First-principles data

At the HSE06 level, InRhF₆ (R-3, no. 148) shows an energy of formation of -2.23 eV per atom.
According to vdW-DF2, KAgO₂ (Cmcm, no. 63) (remark: doubtful: it relaxed to a cell whose proportions differ from the given one's by over 8%) has an energy of formation of -0.96 eV per atom.
According to MS0, Pb₂GaNbO₆ (Fm-3m, no. 225) has an energy of formation of -1.93 eV per atom.
At the PBEsol level, HoFe₃Zn₂ (P6/mmm, no. 191) shows an energy of formation of -0.05 eV per atom.